Simulation summary

crystal, symmetry, system, method, result
HfZr2N, Cmc21, -4.5% biaxial strain in the (010) plane, v2-sregTM, electronic density of states near the Fermi level (within about 0.2 eV) 0.678 states/eV per atom
WV2O6, "P42/mnm, #136", under uniaxial strain of +1.5% in the [100] direction, r2SCAN+D3(BJ), net magnetization 0.44 μB per atom